Simulation summary

## LaIr₄Ge₂ [P4₂/mnm, tetragonal]
r2SCAN results
resistivity times mean free path along worst axis: 30.7 ×10⁻¹⁶ Ω m²

## Ni₄GeSb [Cmcm, orthorhombic]
r2SCAN results
resistivity times mean free path along worst axis: 19.8 ×10⁻¹⁶ Ω m²

## Zr₄AuSnC₂ [P6̄m2, hexagonal]
r2SCAN results
resistivity times mean free path along worst axis: 30.3 ×10⁻¹⁶ Ω m²
spin polarisation of current: -2 %

## La₂Cu₃Ga₅ [P4̄m2, tetragonal]
r2SCAN results
resistivity times mean free path along worst axis: 28.2 ×10⁻¹⁶ Ω m²

## Sr3LaB24 [Cmmm]
r2SCAN results
resistivity times mean free path along worst axis: 77.0 ×10⁻¹⁶ Ω m²

## SrIn3Ga2 [Immm]
r2SCAN results
resistivity times mean free path along worst axis: 21.0 ×10⁻¹⁶ Ω m²

## Y3FeTe [P21/m]
r2SCAN+rVV10 results
resistivity times mean free path along worst axis: 98.3 ×10⁻¹⁶ Ω m²

## Y₂Ru₃Al [R3̄m, rhombohedral]
r2SCAN results
resistivity times mean free path along worst axis: 13.7 ×10⁻¹⁶ Ω m²
spin polarisation of current: -1 %